We ran DFT-LDA on Pb2HgO2Cl2 (space group C2/m) (+1.2% biaxial strain in the (010) plane) and found that its strain energy per atom is 0.951 meV per atom and its direction-averaged in-plane stress σip (positive for tension) is 0.610 GPa.
We ran PET-OMat-S (machine-learned potential) on Mg2Ir2Ga3 (space group #12) (under biaxial strain of +2.4% in the (001) plane) and found that its strain energy per atom is 6.776 meV per atom and its direction-averaged in-plane stress σip (positive for tension) is 2.547 GPa.
When AgAlS2 (space group #33) (uniaxial [001] strain of -1.5%) is calculated with PET-OMAD-S+D3(BJ) (machine-learned potential), the strain energy per atom is 1.121 meV per atom and the σ (uniaxial, tension positive) is -1.137 GPa.
We ran DFT (PBEsol) on IrPtGe2Si2 (space group #166) (under biaxial strain of -1.2% in the (0001) plane) (remark: doubtful) and found that its strain energy per atom is 3.050 meV per atom.
We ran PET-OMAD-S (machine-learned potential) on NaLaTi2O6 (space group #123) (under biaxial strain of +1% in the (100) plane) and found that its strain energy per atom is 2.531 meV per atom and its direction-averaged in-plane stress σip (positive for tension) is 3.401 GPa.
When Nb5Te2 (space group #139) (under biaxial strain of +2% in the (001) plane) is calculated with rev-vdW-DF2 (remark: doubtful), the strain energy per atom is 11.18 meV per atom.
When VNiSi (space group #62) (under biaxial strain of -3% in the (010) plane) is calculated with PET-OMat-S (machine-learned potential), the strain energy per atom is 20.95 meV per atom and the direction-averaged in-plane stress σip (positive for tension) is -9.378 GPa.
When Bi2Sb2STe5 (space group #10) (under biaxial strain of +1.5% in the (001) plane) is calculated with PET-MAD-S 1.6+D3(BJ) (machine-learned potential), the strain energy per atom is 2.836 meV per atom and the direction-averaged in-plane stress σip (positive for tension) is 0.913 GPa.
When Mg2YSbO6 (space group R3) (+3.6% shear strain between [0001] and [1-100]) is calculated with PET-MAD-S 1.6 (machine-learned potential), the strain energy per atom is 4.137 meV per atom and the tangential stress is 3.108 GPa.
When Pd2Si (space group P-62m) (+1% biaxial strain in the (10-10) plane) is calculated with PET-OMAD-S (machine-learned potential), the strain energy per atom is 1.456 meV per atom and the direction-averaged in-plane stress σip (positive for tension) is 1.671 GPa.
When InAl4As4Sb (space group #160) (under biaxial strain of -1% in the (0001) plane) is calculated with GFN1-xTB (tight binding), the strain energy per atom is 1.671 meV per atom and the direction-averaged in-plane stress σip (positive for tension) is -1.133 GPa.
We ran EAM (force field) on Ti2PtCuAl2 (space group #187) (uniaxial [1-100] strain of -2.4%) and found that its strain energy per atom is 2.146 meV per atom and its σ (uniaxial, tension positive) is -1.894 GPa.
When Mn4FePtNi4 (space group #99) (under biaxial strain of +0.8% in the (001) plane) is calculated with PET-OMat-S (machine-learned potential) (remark: doubtful: it relaxed to a cell whose proportions differ from the given one's by over 8%), the strain energy per atom is 0.054 meV per atom and the direction-averaged in-plane stress σip (positive for tension) is 0.112 GPa.
We ran r2SCAN meta-GGA on KBaP (space group #216) (+2.4% (110) biaxial strain, out-of-plane dimension fixed) and found that its strain energy per atom is 7.072 meV per atom and its direction-averaged in-plane stress σip (positive for tension) is 1.306 GPa.
When tetragonal CaTiO3 (space group #140) (uniaxial [110] strain of +0.75%) is calculated with SOGGA11, the strain energy per atom is 0.334 meV per atom and the σ (uniaxial, tension positive) is 1.816 GPa.
When Ba2HfZrF12 (space group #21) (+1.5% (100) biaxial strain, out-of-plane dimension fixed) is calculated with r2SCAN meta-GGA (remark: doubtful: two programs disagree under PBEsol), the strain energy per atom is 3.066 meV per atom.